La3Pd4Cu2 (C2/m) by r2SCAN -> 3d orbital population per Cu atom (occupied states) 9.7, EF-referenced center of mass of the occupied Cu 3d partial DOS -2.86 eV
Li2AgAsS4 (I-42m) by r2SCAN -> theoretical band-gap energy 1.7 eV
Ti4Nb3Rh (Pmmm) by r2SCAN -> theoretical band-gap energy 0.0 eV
Tb3InS6 (Pnnm) by r2SCAN -> bulk modulus 87 GPa